First-principles data

Within DFT (r2SCAN), Mg2VCo5B2 in P4/mbm is found to have a bulk resistivity times mean free path along the axis where the product is largest of 62.1 ×10⁻¹⁶ Ω m² and a transport spin polarization Pt of 25 %.
Within r²SCAN+U, BaCo(AsO₄)₂ in R-3 is found to have an electron effective mass m* of 12.00 m₀.
Within DFT (r2SCAN), SrCa₂LaS₄ in P2/m is found to have a volume-normalised absorption cross-section of a small spherical particle in water over 400–700 nm of 3.4 μm²/μm³ and a volume-normalised absorption cross-section of a small spherical particle in water over 700–1350 nm of 24 μm²/μm³.
AuSb₂P in Pmm2 was studied in DFT (r2SCAN), where its ρ equals 8.49 g cm⁻³.
ScZr2SnC in P4/mmm was studied in DFT (r2SCAN), where its Zr quadrupolar coupling constant CQ (absolute value) equals 109 MHz, its highest ν_NQR(Zr) equals 32.3 MHz, its principal component of the electric field gradient at the tin site equals -1.20 ×10²¹ V/m², its ηQ(Sn) equals 0.00, its principal component of the electric field gradient at the carbon site equals 0.64 ×10²¹ V/m² and its ηQ(C) equals 0.00.
Sc₂MnAg in P4/mmm was studied in DFT (r2SCAN), where its Sc–Mn nearest-neighbor distance equals 2.92 Å and its Sc–Ag nearest-neighbor distance equals 2.97 Å.
Within r²SCAN+rVV10, Ta₃Te₂Se₄ in P-6m2 is found to have a cell volume per atom of 24.7 Å³/atom.
Within r²SCAN+rVV10, ScHCl₂ in P6₃/mmc is found to have a calculated band gap of 3.37 eV.
Within r²SCAN+rVV10, LaYBi in I4/mmm is found to have a volume-normalised absorption cross-section of a small spherical particle in water over 400–700 nm of 17 μm²/μm³ and a volume-normalised absorption cross-section of a small spherical particle in water over 700–1350 nm of 6.9 μm²/μm³.
ScRu₆As₄ in P-6m2 was studied in DFT (r2SCAN), where its Fermi-level density of states equals 0.44 per eV per atom.
Y2ScAl in Imm2 was studied in DFT (r2SCAN), where its cell volume per atom equals 26.3 Å³/atom.
Within r²SCAN+U, Pb₂ZnCoO₆ in R3 is found to have a Fermi-level density of states of 0.033 per eV per atom.
Within r²SCAN shifted to the HSE06 gap, RbCa(NH₂)₃ in C2/c is found to have a photon energy hν at the 1 per micron onset of direct absorption of 3.65 eV, a calculated absorption onset relative to the band gap of 0.17 eV, a photon energy hν at the 10 per micron onset of direct absorption of 5.85 eV, an optical absorption coefficient for vertical transitions at a wavelength of 589 nm of 0.00 per μm and an ideal solar cell efficiency for a 0.5 μm thick absorber with direct absorption only of 0.6 %.
NbCoP in P2₁/m was studied in DFT (r2SCAN), where its average Bader volume per Nb atom equals 12.6 Å3, its average Bader volume per Co atom equals 10.7 Å3 and its average Bader volume per P atom equals 14.7 Å3.
NiIrIn₂ in P4/mmm was studied in DFT (r2SCAN), where its colour parameter L* equals 71, its CIELAB red-green coordinate a* equals 2, its b* value equals -2 and its chroma (C*ab) equals 3.
Within DFT (r2SCAN), Ba8RhPdPt2 in Cmmm is found to have a bulk resistivity times mean free path along the axis where the product is largest of 61.5 ×10⁻¹⁶ Ω m².
Within r²SCAN+rVV10, Ca₃AsBr₃ in Pm-3m is found to have a ratio of bulk modulus to shear modulus of 1.50, a longitudinal sound velocity of 4.61 km s⁻¹, a vt of 2.74 km s⁻¹, a mean sound speed of 3.03 km s⁻¹, a Debye temperature of 293 K and a minimum lattice thermal conductivity of 0.59 W/m-K.
Within DFT (r2SCAN), CrNi₉Al₂ in P4/mmm is found to have a B0 of 201 GPa.
Mn₅OF₁₁ in P1 was studied in r²SCAN+U, where its effective DOS Nv (T = 300 K) equals 6.8e+19 per cm³, its separation of the two highest valence bands in the VBM spin channel equals 0.48 eV and its energy spacing ΔE between the α- and β-spin valence-band tops equals 2.42 eV.
Within DFT (r2SCAN), Sr₂UO₂N₂ in I4/mmm is found to have a U–N nearest-neighbor distance of 2.11 Å, a U–O nearest-neighbor distance of 2.18 Å and a Sr–O nearest-neighbor distance of 2.41 Å.
Within DFT (r2SCAN), MnV₂Se₄ in C2/m is found to have an average Bader volume per Mn atom of 12.1 Å3, an average Bader volume per V atom of 10.6 Å3 and an average Bader volume per Se atom of 26.9 Å3.
Within DFT (r2SCAN), TlLa(SO₄)₂ in R-3m is found to have an electron DOS effective mass of 48 m₀, a CB effective density of states at room temperature of 8.4e+21 per cm³, an energy difference between the first and second conduction bands of 0.00 eV, an effective hole mass of 2.9 m₀, a density of states effective mass of holes of 4.3 m₀ and an effective DOS Nv (T = 300 K) of 2.2e+20 per cm³.
Within hybrid DFT (HSE06), marinite Li₂Co(SO₄)₂ is found to have a calculated band gap of 5.00 eV.
Within DFT (r2SCAN), MgPd₃B in Cc is found to have an absorptive part of the interband relative permittivity at 0.5 eV of 61, an absorptive part of the interband relative permittivity at 0.75 eV of 43, an absorptive part of the interband relative permittivity at 1 eV of 35, an absorptive part of the interband relative permittivity at 1.25 eV of 28, an absorptive part of the interband relative permittivity at 1.5 eV of 20 and an absorptive part of the interband relative permittivity at 2 eV of 14.